{"compound": "Hf₃Ge₃N₈", "space_group": "P6̄", "method": "PET-OMAD-S+D3(BJ) (machine-learned potential)", "bulk modulus [GPa]": 131}
{"compound": "TiSi₃C₄", "space_group": "P4̄m2", "method": "GFN1-xTB (tight binding)", "bulk modulus [GPa]": 185}
{"compound": "Ga₃AlAs₂Sb₂", "space_group": "R3m", "method": "MACE-MPA-0 (machine-learned potential)", "bulk modulus [GPa]": 52}
{"compound": "Co₃Ge₂", "space_group": "P6̄m2", "method": "r2SCAN", "remark": "doubtful", "bulk modulus [GPa]": 155}
{"compound": "Ga₂AlP₃", "space_group": "Imm2", "method": "MACE-MPA-0 (machine-learned potential)", "bulk modulus [GPa]": 85}
{"compound": "Ba₂SbNbO₆", "space_group": "P4/mmm", "method": "MACE-MPA-0 (machine-learned potential)", "bulk modulus [GPa]": 105}
{"compound": "Hf₃ZrS₅Se₃", "space_group": "Pm", "method": "PET-OMAD-S+D3(BJ) (machine-learned potential)", "bulk modulus [GPa]": 46}
{"compound": "lead selenide (PbSe)", "space_group": "Cmcm", "method": "GFN1-xTB (tight binding)", "remark": "doubtful: it relaxed to a cell whose proportions differ from the given one's by over 8%", "bulk modulus [GPa]": 52, "measured": "PbSe (Fm-3m): bulk modulus 48.5 GPa"}
{"compound": "InNbC₂", "space_group": "P6₃mc", "method": "MACE-MPA-0+D3(BJ) (machine-learned potential)", "bulk modulus [GPa]": 115}
{"compound": "Ti₂ZrMoS₈", "space_group": "C2/m", "method": "MACE-MPA-0 (machine-learned potential)", "bulk modulus [GPa]": 47}
{"compound": "ZrVH₃", "space_group": "Cmcm", "method": "MACE-MPA-0 (machine-learned potential)", "remark": "doubtful: it relaxed to a cell whose proportions differ from the given one's by over 8%", "bulk modulus [GPa]": 141}
{"compound": "SiSn", "space_group": "Fm3̄m", "method": "LDA", "bulk modulus [GPa]": 74}